Rb3CuI2 (Immm) by HSE06 -> formation energy per atom -0.97 eV atom⁻¹
Li3ScAs2 (P-3m1) by HSE06 -> lowest zone-center optical phonon frequency (negative if imaginary) 136.2 cm^-1
AgCu2SbTe4 (I-42m), biaxial ε_∥ = +0.75%, (110) plane by vdW-DF-cx -> DOS within ~0.2 eV of E_F 0.255 states/eV per atom
KCd2InTe4 (I-42m) by PBEsol -> formation energy per atom -0.43 eV atom⁻¹
Zn2Ni3Si (R-3m) by PBEsol -> DOS within ~0.2 eV of E_F 0.353 states/eV per atom, VRH shear modulus G 79.18 GPa, polycrystalline Young's modulus (Hill) 206.1 GPa, C11 267.4 GPa, C12 108.3 GPa, C13 121.5 GPa
Fe3PtMn2 (Cmmm), in the unit cell of Fe3PtPd2 by PBEsol (remark: doubtful) -> DOS within ~0.2 eV of E_F 1.496 states/eV per atom
W8SiGe3 (P422) by PBEsol -> DOS within ~0.4 eV of E_F 0.647 states/eV per atom, VRH shear modulus G 96.28 GPa, polycrystalline Young's modulus (Hill) 258.5 GPa, C11 373.0 GPa, C12 257.4 GPa, C13 202.1 GPa
MoSi2-type AlAu2 (I4/mmm) by LDA -> DOS within ~0.2 eV of E_F 0.238 states/eV per atom, average band velocity magnitude at E_F 11.56 10⁵ m/s
In2Al2P3N (Pmm2) by PBEsol -> formation energy per atom -0.32 eV atom⁻¹
TaRh2Cu (Pmmm) by PBEsol (remark: without LO-TO splitting) -> highest optical phonon frequency at Γ 234 cm^-1
ZrTiS6 (Pm), [010]–[001] shear strain: +1.8% by PET-OMat-S+D3(BJ) (machine-learned potential) -> lowest zone-center optical phonon frequency (negative if imaginary) 71.81 cm^-1
TiCu2Si (F-43m) by PBEsol -> C44 37.71 GPa, directionally averaged bare plasma frequency 3.814 eV, direction-averaged ρλ 13.72 10⁻¹⁶ Ω m², Poisson's ratio (Hill) 0.405, polycrystalline longitudinal elastic wave velocity v_l 5.443 km s⁻¹, transverse sound velocity v_t of the polycrystalline aggregate 2.171 km s⁻¹
Ba2SbAsO6 (Fm-3m) by r²SCAN-L -> average volume per atom 14.1 Å³/atom
CaPdBi2O6 (R3), in the unit cell of SrPdBi2O6 by r2SCAN -> average nearest-neighbor distance 2.105 angstrom, ⟨d_NN⟩ (Ca site, 6-fold coordination) 2.337 angstrom
NbRhCo4 (F-43m) by r²SCAN+rVV10 -> net magnetization 1.20 Bohr magnetons per atom
Fe2P2O7 (C2/m) by HSEsol (remark: doubtful: the run may have ended in a false, metastable or unconverged electronic or spin state) -> calculated bandgap 1.14 eV
MnPd (Cmmm) by PBEsol (remark: not the ground state) -> net magnetization 2.11 Bohr magnetons per atom
Sr2PtCu (R3m) by MACE-MPA-0 (machine-learned potential) (remark: without LO-TO splitting) -> highest optical phonon frequency at Γ 175 cm^-1
Sc2Au2SnGe (P-4m2) by PET-OMat-S (machine-learned potential) -> directionally averaged lattice thermal conductivity κ_L at 300 K 7.225 W m⁻¹ K⁻¹, lattice thermal conductivity perpendicular to the c axis at 300 K 7.272 W m⁻¹ K⁻¹, c-axis lattice thermal conductivity at 300 K 7.130 W m⁻¹ K⁻¹, average lattice thermal conductivity of the isotopically pure crystal at 300 K 7.259 W m⁻¹ K⁻¹
Hg2SnGeAsP3 (P1) by HSE06 -> average volume per atom 24.5 Å³/atom
Sc2GeTe (R3m) by PET-MAD-S 1.6 (machine-learned potential) -> average volume per atom 23.6 Å³/atom
NbNi6Ge (P-6m2) by PBEsol -> intrinsic resistivity at 300 K 19.7 micro-ohm cm
KNaAg2C4N4 (P2/m), 6 GPa by PET-OMat-S (machine-learned potential) -> average volume per atom 15.6 Å³/atom
In2S (Cmcm) by BEEF-vdW -> formation energy per atom -0.36 eV atom⁻¹